{"compound": "Rh5 V4", "system": "(100)-oriented slab, ≈8-Å-thick layer, film plane {110} in the underlying cubic frame", "method": "GGA-PBEsol", "density of states within about 0.2 eV of the Fermi level [states/eV per atom]": 1.261}
{"compound": "Hf4TaSe5Te5", "space_group": "P3m1", "system": "La substituting for Hf (site 4 of 4), 1 in 12", "method": "r²SCAN+D3(BJ)", "density of states within about 0.4 eV of the Fermi level [states/eV per atom]": 0.280}